Simulation summary

formula; symmetry; method; remark; result
MnO₄W; P1̄; r²SCAN; "not the ground state; doubtful: two programs disagree under PBEsol"; a-axis lattice constant 4.787 angstrom
Al₆As₅GaP₂; R3m; r²SCAN; -; calculated band-gap energy 1.7 eV
CaS₂; C2/c; GGA-PBEsol; -; compression modulus 52 GPa
SiGe3S4; Cm; r2SCAN+D3(BJ); -; cell volume per atom 23 Å3/atom